{"formula": "Y2NiAl3", "sg": "P63/mmc", "xc": "DFT-r2SCAN", "field gradient Vzz (Y) [×10²¹ V/m²]": 3.42, "field gradient's asymmetry (Y)": 0.00, "field gradient Vzz (Ni) [×10²¹ V/m²]": 0.99, "field gradient's asymmetry (Ni)": 0.00, "quadrupole coupling size (Ni) [MHz]": 3.88, "highest NQR line (Ni) [MHz]": 1.94}
{"formula": "monoclinic Ag2Pd3As2", "sg": "C2/m", "xc": "DFT-r2SCAN", "field gradient Vzz (Ag) [×10²¹ V/m²]": 2.61, "field gradient's asymmetry (Ag)": 0.59, "field gradient Vzz (As) [×10²¹ V/m²]": 6.35, "field gradient's asymmetry (As)": 0.56, "quadrupole coupling size (As) [MHz]": 47.8, "highest NQR line (As) [MHz]": 25.1}
{"formula": "hexagonal PdDySb", "sg": "P6_3mc", "xc": "DFT-r2SCAN", "field gradient Vzz (Pd) [×10²¹ V/m²]": -0.97, "field gradient's asymmetry (Pd)": 0.00, "quadrupole coupling size (Pd) [MHz]": 15.5, "highest NQR line (Pd) [MHz]": 4.66, "field gradient Vzz (Sb) [×10²¹ V/m²]": 6.76, "field gradient's asymmetry (Sb)": 0.00}
{"formula": "orthorhombic Al4La", "sg": "Imma", "xc": "DFT-r2SCAN", "field gradient Vzz (La) [×10²¹ V/m²]": 0.79, "field gradient's asymmetry (La)": 0.85, "quadrupole coupling size (La) [MHz]": 3.94, "highest NQR line (La) [MHz]": 0.778}
{"formula": "orthorhombic ZrCuAgS3", "sg": "Pnma", "xc": "DFT-r2SCAN", "field gradient Vzz (Ag) [×10²¹ V/m²]": -7.75, "field gradient's asymmetry (Ag)": 0.89, "field gradient Vzz (Cu) [×10²¹ V/m²]": 2.39, "field gradient's asymmetry (Cu)": 0.34, "quadrupole coupling size (Cu) [MHz]": 12.7, "highest NQR line (Cu) [MHz]": 6.46}
{"formula": "hexagonal Ti5Sb3N", "sg": "P6_3/mcm", "xc": "DFT-r2SCAN", "field gradient Vzz (Sb) [×10²¹ V/m²]": -18.2, "field gradient's asymmetry (Sb)": 0.86, "quadrupole coupling size (Sb) [MHz]": 239, "highest NQR line (Sb) [MHz]": 64.6, "field gradient Vzz (N) [×10²¹ V/m²]": -0.45, "field gradient's asymmetry (N)": 0.00}
{"formula": "cubic Cr5GaSe8", "sg": "F-43m", "xc": "DFT-r2SCAN", "field gradient Vzz (Ga) [×10²¹ V/m²]": 0.00}
{"formula": "rhombohedral IrCoBa2", "sg": "R3m", "xc": "r2SCAN+rVV10", "field gradient Vzz (Co) [×10²¹ V/m²]": 6.87, "field gradient's asymmetry (Co)": 0.00, "quadrupole coupling size (Co) [MHz]": 69.8, "highest NQR line (Co) [MHz]": 14.9}
{"formula": "orthorhombic Sn3Br5Cl", "sg": "Cmmm", "xc": "r2SCAN+rVV10", "field gradient Vzz (Cl) [×10²¹ V/m²]": -8.90, "field gradient's asymmetry (Cl)": 0.54, "quadrupole coupling size (Cl) [MHz]": 17.6, "highest NQR line (Cl) [MHz]": 9.21}
{"formula": "rhombohedral Zn16PdCa2", "sg": "R3m", "xc": "DFT-r2SCAN", "field gradient Vzz (Pd) [×10²¹ V/m²]": 2.82, "field gradient's asymmetry (Pd)": 0.00, "quadrupole coupling size (Pd) [MHz]": 45.1, "highest NQR line (Pd) [MHz]": 13.5}
{"formula": "monoclinic Sc2CeCs2S6", "sg": "C2/m", "xc": "r2SCAN+rVV10", "field gradient Vzz (Cs) [×10²¹ V/m²]": -15.1, "field gradient's asymmetry (Cs)": 0.02, "quadrupole coupling size (Cs) [MHz]": 1.25, "highest NQR line (Cs) [MHz]": 0.268, "field gradient Vzz (Ce) [×10²¹ V/m²]": 8.66, "field gradient's asymmetry (Ce)": 0.04}
{"formula": "Sc2Rh2Zn", "sg": "Immm", "xc": "DFT-r2SCAN", "field gradient Vzz (Sc) [×10²¹ V/m²]": -2.71, "field gradient's asymmetry (Sc)": 0.07, "quadrupole coupling size (Sc) [MHz]": 14.4, "highest NQR line (Sc) [MHz]": 3.09, "field gradient Vzz (Rh) [×10²¹ V/m²]": -14.3, "field gradient's asymmetry (Rh)": 0.99}
{"formula": "monoclinic Al4InAgSe8", "sg": "C2", "xc": "r2SCAN+rVV10", "field gradient Vzz (Ag) [×10²¹ V/m²]": -1.43, "field gradient's asymmetry (Ag)": 0.90, "field gradient Vzz (In) [×10²¹ V/m²]": 4.10, "field gradient's asymmetry (In)": 0.52, "quadrupole coupling size (In) [MHz]": 76.5, "highest NQR line (In) [MHz]": 12.5}
{"formula": "ScMn4Ge6", "sg": "I-42m", "xc": "DFT-r2SCAN", "field gradient Vzz (Sc) [×10²¹ V/m²]": 3.69, "field gradient's asymmetry (Sc)": 0.18, "quadrupole coupling size (Sc) [MHz]": 19.6, "highest NQR line (Sc) [MHz]": 4.19, "field gradient Vzz (Mn) [×10²¹ V/m²]": -4.94, "field gradient's asymmetry (Mn)": 0.52}
{"formula": "CaSc2Ga3", "sg": "P4/mmm", "xc": "DFT-r2SCAN", "field gradient Vzz (Ca) [×10²¹ V/m²]": -1.05, "field gradient's asymmetry (Ca)": 0.00, "quadrupole coupling size (Ca) [MHz]": 1.03, "highest NQR line (Ca) [MHz]": 0.221, "field gradient Vzz (Sc) [×10²¹ V/m²]": 1.22, "field gradient's asymmetry (Sc)": 0.00}
{"formula": "monoclinic LaVO2(IO3)4·H2O", "sg": "P2_1", "xc": "DFT-r2SCAN", "field gradient Vzz (La) [×10²¹ V/m²]": 9.98, "field gradient's asymmetry (La)": 0.92, "quadrupole coupling size (La) [MHz]": 49.7, "highest NQR line (La) [MHz]": 9.68, "field gradient Vzz (V) [×10²¹ V/m²]": -6.71, "field gradient's asymmetry (V)": 0.67}